crystal; system; functional; remark; result
aqueous conversion of [Zn(C10H13N2O8)]⁻ (distorted octahedral, singlet, ligand bound by 2 amine N and 4 carboxyl O, protonated at carboxyl O) to [Zn(C10H13N2O8)(H2O)]⁻ (octahedral, singlet, ligand bound by 2 amine N and 3 carboxyl O, protonated at carboxyl O); "balanced by liquid water; ligand, in any protonation state: ethylenediaminetetraacetate"; PBE0-D3(BJ)/SMD//B3LYP-D4 with no outer waters; not checked against measurements; change in standard Gibbs free energy at 25 °C 14.3 kJ/mol
otherwise H-covered Si(110); "band of the antisymmetric deformation of CH3 bonded to Ga (mixed with the antisymmetric deformation of CH3 bonded to Si; 4 modes per cell) at the reacting site after the step Ga(CH3)3(g) → Ga(CH3)2* + CH3* (at two bonded surface atoms (bare Si and bare Si)), 1.3 nm² cell"; rev-vdW-DF2; "not checked against measurements; the product may have lower forms"; IIR per cell (E ⊥ surface) 0.8 km/mol
the reaction SiH3N(CH3)2* → SiH2N(CH3)2* + H* on Si-terminated PtSi(011) (axes b < a < c) precovered with 3.8 CH2CHCH2 per nm²; 1.58 nm² cell; rev-vdW-DF2; "this method missed its lab check on clean surfaces' barriers; it binds differently on the clean surface"; difference in gas-referenced transition-state energy between the covered and clean surfaces (covered − clean) 1.00 eV
fluorinated cubic bixbyite Y2O3(111) with F density 9.3 nm⁻²; etch step *YF2 + *O + HF(g) + H2O(g) → *YF2-F + *O-H + H2O(g) (HF splitting its H-F bond over YF2 and O, with H2O as the proton's relay), initial Y coordination: O at 2.20, O at 2.22, O at 2.28, O at 2.33, F at 2.29, F at 2.38 Å, lateral cell area 1.94 nm²; r²SCAN+rVV10; "not checked against measurements; no saddle was found; the barrier from the intact adsorbed state is unknown; the surface has many forms, and lower ones may exist"; "activation energy Ea referenced to the path's starting point 0.00 eV; max(E_later − E_earlier) over all pairs of states on the reaction pathway, desorption included 0.61 eV"
a-In2O3; O atom (neighbours In at 2.16 Å (which has 6 O), In at 2.17 Å (6 O), In at 2.29 Å (6 O), In at 2.32 Å (6 O), In at 2.53 Å (6 O)), pristine, quenched model 5, 1 eV broadening, energies calibrated against the measured ZnO peak; r²SCAN with a full core hole; "such values missed their lab check; a learned potential made the glass"; "oxygen K-edge XAS onset (0.25 Mb cross-section threshold) 531.64 eV; O K-edge XAS intensity-weighted average energy (IWAE, 528–548 eV) 538.26 eV; position of the 1st of 2 absorption peaks at the O K edge 533.6 eV; absorption peak position E_peak at the O K edge (peak 2 of 2) 538.9 eV"
α-cristobalite SiO2(101) slab bearing 4.9 single silanols (≡Si-OH) per square nanometer of surface; "band of the bend of CH bonded to two C (mixed with the skeletal bend at C bonded to two C and Si; the 7th highest in wavenumber of 8 such; one mode per cell) at the reacting site after the step O-H* + SiPh(OMe)3 → O-SiPh(OMe)2* + MeOH, simulation cell of 1.6 nm²"; GGA-PBEsol; "such values missed their lab check in r2SCAN+rVV10; another conformer than in r2SCAN+rVV10; the product may have lower forms"; ω_harm 729 cm-1
adsorbate-free Pt (111) facet; "C atom (in C6H18HfN3; bonded to 3 H and N; one of 6 alike) of the adsorbed product of the step Hf(NMe2)4 → Hf(NMe2)3* + NMe2*, at a coverage of 0.94/nm²"; r²SCAN on r²SCAN+rVV10 geometries; "the program warned about the relaxation's electronic state; the product may have lower forms"; "ground-state q_Bader(C) 0.41 e; spread of initial-state C 1s binding-energy shifts over like sites (maximum minus minimum) 0.59 eV"
pristine p(2×2)-reconstructed Ge(100) with buckled dimers; "O atom (in MoO2; bonded to Mo) of the adsorbed product of the step MoO2Cl* → MoO2* + Cl* (earlier: MoO2Cl2 dissociates at its bond to Cl), at a coverage of 0.78/nm²"; r²SCAN on r²SCAN+rVV10 geometries; the product may have lower forms; ground-state q_Bader(O) -0.87 e